Computed values

At the a learned potential, on a structure that the potential relaxed and DFT didn't level, Sn17Ge2 (space group P1) shows a volume after relaxation with a machine-learning interatomic potential instead of DFT of 32.25 Å³/atom, an energy of formation ΔE_f from a machine-learned interatomic potential at the geometry optimized with that potential rather than DFT of 0.133 eV per atom and a machine-learned force field energy above the hull of competing phases (MLFF-optimised geometry, not optimised by DFT) of 133 meV atom⁻¹. At the r²SCAN level, CoNi₃Be₅ (space group P3m1) shows a magnetization M of 0.00 μB per atom. At the r²SCAN level, TiFeCo₂ (space group Fm3̄m) shows a max. atomic moment of 3.17 Bohr magnetons, a magnetic polarization J of 1.35 T, an absolute spin polarisation at the Fermi level of 56 % and an E(lowest non-FM order) − E(FM) of 168 meV per magnetic atom. According to r²SCAN+rVV10, the Tl₅SrTiVS₈ (110) surface (space group P2) (alternative termination) has a surface energy γ of 0.32 J m⁻². At the strained cells' levels (r²SCAN, without spin-orbit coupling) level, perovskite NaSbO3 (space group Pnma) (temperature: 300, bands: hse06, carriers: electrons, doping: 19) shows a deformation potential constant E_1 for electrons of 7.8 eV. At the r²SCAN level, Li2Ca3N6 (space group P63/mcm) shows a ρ_calc of 2.67 g/cm3, an energy above the convex hull of competing phases of 74 meV atom⁻¹, a cohesive energy of 4.03 eV per atom and a Fermi-level density of states of 0.24 per eV per atom. At the r²SCAN level, MnCu₃ (space group P4/mmm) shows a shear elastic modulus of 58 GPa and a Young modulus of 152 GPa. At the r²SCAN level, the (101̄) facet of Bi₂O₂(SO₄) (space group C2/c) shows a valence band maximum below the vacuum level of 6.13 eV. At the r²SCAN+rVV10 with independent particles and HSE06's gap level, Al₆(C₃H₈N₆)F₂₀·2H₂O (space group P1) (gap: HSE06, wavelength: 200, thickness: 500) shows a variation of the optical absorption onset with polarisation of 0.14 eV, an absorption coefficient at 200 nm of 64.40 per μm, a maximum theoretical power conversion efficiency (PCE) of a solar absorber layer 500 nm thick of 0.0 %, a high-frequency dielectric constant ε_∞ in the independent-particle approximation of 2.27 and an Abbe number (ν_d) of 50.4. At the HSE06 level, ordered Hg₀.₅Zn₀.₅O (space group R3̄m) shows a volume of 13.7 Å³/atom. At the an independent-particle absorption spectrum (r²SCAN, shifted to HSE06's gap) level, Bi8SiF6 (space group C2/c) (gap: HSE06, wavelength: 193, thickness: 500) shows a theoretical optical absorption edge minus bandgap of 0.24 eV, a real refractive index (193 nm) of 0.73 and a birefringence at 193 nm of 0.178. At the r²SCAN+rVV10 level, MgIn₂N₂ (space group R3̄m) shows a magnetization M of 0.00 μB per atom.